Formula; Case; Theory; Remark; Effective formation energy for the stoichiometric composition of the bulk at 300 °C, relative to that bulk [eV]
Sc adatom on Al-terminated L12 Al3Sc(110); unreconstructed, termination with the lowest surface energy; GGA-PBEsol; "not checked against measurements; its lowest form is Sc on Al's site plus Al adatom"; 0.82